- hexagonal In2 Lu6 Pd1 in P-62m: PET-OMat-S (machine-learned potential) bulk modulus 56 GPa